A sulfur–tin defect pair (S_O–Sn_Hf) in monoclinic HfO2 (No. 14) (charge +1, spin 1/2, on the O site with 3 Hf at a mean 2.08 Å, about C1 symmetry, nucleus: Hf with 6 O at 2.03 to 2.23 Å and 1 S at 2.82 Å, 2.82 Å from the atom with the most spin) was studied in r²SCAN on HSE06 geometries (remark: this charge is never the stable one; the isotropic part lacks core polarization), where its ¹⁷⁷Hf isotropic hyperfine parameter a_iso equals 6.84 MHz and its ¹⁷⁷Hf dipolar HFC A_dip (A∥ = A_iso + 2A_dip) equals 4.11 MHz.
Within r2SCAN meta-GGA, IrO2 (iridium oxide) (No. 136) (rutile structure, shear on the (001) plane in the [010] direction, remaining stresses relaxed to zero) (remark: run without spin, though a magnetic state lies lower at the highest stress) is found to have a volume strain ε_V under 1.4% applied shear strain of 0.0 %, a volume strain ε_V under 3.5% applied shear strain of 0.0 %, a volume strain ε_V under 7% applied shear strain of -0.2 %, a volume strain ε_V under 10.5% applied shear strain of -0.4 %, a volume strain ε_V under 14% applied shear strain of -0.8 % and a volume strain ε_V under 17.5% applied shear strain of -1.5 %.
Within harmonic transition-state theory on rev-vdW-DF2, the reaction Si3H8* → SiH3SiHSiH3* + H* on Co/Si-terminated CoSi(100) precovered with 2.6 acac per nm² (1.56 nm² cell, acac: acetylacetonate) (remark: this method missed its lab check on clean surfaces' barriers) is found to have a log10 of the backward rate constant in site⁻¹ s⁻¹ at 300 °C and unit coverages of 10.4 and a log10 of the reactive sticking coefficient at 300 °C, neglecting site blocking by the layer of 0.0.
The etch step (*Ge)(*GeH)2GeBr + H2O(g) → (*Ge)(*GeH)GeBr(OH) + *GeH2 (H2O breaking the Ge-Ge chain bond) on H-covered Ge(110) with one adatom bound to each topmost Ge (computational cell spanning 1.36 nm² in the surface plane) was studied in transition-state theory on HSE06-D3(BJ)//r²SCAN+rVV10 (remark: r2SCAN+rVV10 missed its lab check on barriers), where its log10 of the elementary-step rate per free surface site in s⁻¹ from the gas at p = 1 Torr and T = 25 °C equals -38.9, its log10 of the elementary-step rate per free surface site in s⁻¹ from the gas at p = 1 Torr and T = 250 °C equals -21.1, its log10 of the elementary-step rate per free surface site in s⁻¹ from the gas at p = 1 Torr and T = 600 °C equals -11.5, its log10 of the rate constant in s⁻¹ for passage from the adsorbed state through the TS at 25 °C equals -33.2 and its log10 of the rate constant in s⁻¹ for passage from the adsorbed state through the TS at 250 °C equals -14.4.
Mg_2 adsorbed on TMS-functionalized α-cristobalite SiO2(101) (2.4 O-TMS and 2.4 OH groups per nm²) (lowest-energy structure found, unreacted with the surface) was studied in r²SCAN+rVV10 (remark: this method missed its lab check; an atom lies within the surface; includes the cost of raising sunken adatoms to the surface), where its −E_form per atom of the adsorbed cluster, relative to isolated adatoms (positive = stable) equals 0.06 eV and its energy to remove one atom from the cluster as an isolated adatom equals 0.12 eV.
Within r2SCAN meta-GGA, interstitial O next to a vacancy of Al in Os2Al3 (I4/mmm) (vacancy on the 2a Al site) (remark: only metastable, as the same atoms are lower as a pair) is found to have a relaxation volume in a 245-site supercell of 1.2 Å3, a d_min(defect–Al) of 1.82 Å, a separation between the O defect and the vacancy center of 1.60 Å and a Bader charge of the O defect atom of -1.27 e.
Within RPBE on rescaled r²SCAN geometries, an unsupported 1.14-nm-thick nanosheet with (110) faces, made of WSi2 (tungsten silicide) (No. 139) (5 atomic planes, ordered array of 5.6 H adatoms per nm² on the upper surface, at 300 K, current flow in the [1-10] direction) (remark: not checked against measurements) is found to have a ballistic-limit G/W of 5.86 G₀/nm, a ballistic conductance per unit area of 0.396 ×10¹⁵ S/m², a (G_bal/A)/(G_bal/A)_bulk of 2.98, a conductivity normalised by its bulk value at the same constant τ of 1.57 and a ballistic conductance normalised by that of the bare film for the same transport direction of 0.906.
Ag on Si's site in 3C-SiC (F-43m) (in its lowest form at each charge) was studied in DD-r²SCAN (remark: not checked against measurements), where its ΔV_rel (q = +1, E_F = E_V) equals 8.1 Å3, its relaxation volume (charge state +1, electron reservoir at the CBM) equals 7.8 Å3, its rate of change of the formation energy with equibiaxial tensile strain in (001), charge +1, Fermi level at the top of the valence band equals -160 meV/%, its strain derivative of the defect formation energy for uniaxial stress along [110] (tensile strain positive), charge state +1, E_F at the VBM, minimum over defect orientations equals -109 meV/% and its upper limit over orientations of the formation energy vs. tensile strain slope, uniaxial stress along [110], charge +1, Fermi energy at the valence band edge equals -61 meV/%.